DFT (r2SCAN) predicts that one N atom replacing one O atom in a-InGaZnO4 at a reduced density of 5.53 g/cm³ (O site originally coordinated by Ga (1.90 Å), two Zn (2.02 and 2.12 Å) and In (2.11 Å)) (remark: a learned potential made the glass; not checked against measurements, and a related check on crystals missed; a single hole may be bound too weakly; one site in one model) has a transition level below conduction band (+1/0) of 0.65 eV, a transition level below conduction band (0/-1) of 0.86 eV, a transition level above valence band (+1/0) of 0.88 eV and a transition level above valence band (0/-1) of 0.66 eV.